Calculated properties

Q: What does RPA@PBEsol give for Fe2 Mn1 Ni1 [P4/mmm, No. 123] (remark: doubtful: it includes the strain energy of another functional's geometry)?
A: The E$_f$ is 0.06 eV per atom.

Q: What does r2SCAN give for Na2 P2 Th1 [P-3m1, No. 164]?
A: The E$_f$ is -1.05 eV per atom.